{"compound": "hydroxylated α-Al2O3(0001), with 15.3 bridging OH per nm²", "system": "recoil ejection of OH from the surface, OH with 2 O-Al bonds to the surface given 8.56 eV of translational energy straight out along the normal, its O starting 0.86 Å under the highest atom, single run in a 1.37 nm² cell at 0 K", "method": "r2SCAN molecular dynamics", "remark": "the fragment may still share charge with the slab where its flight was stopped", "magnetic moment enclosed by the atom-centred spheres of the OH at a simulation time of 49.03 fs [μ_B]": 0.00, "magnetic moment enclosed by the atom-centred spheres of the OH at a simulation time of 57.86 fs [μ_B]": 0.00}